Computed values

With DFT (r2SCAN), we obtain for NaBaH3 (space group Imma) a formation energy of -0.47 eV per atom. With r2SCAN+U, we obtain for KTlCr2F6 (space group I422) a volume of 15.0 Å³ per atom.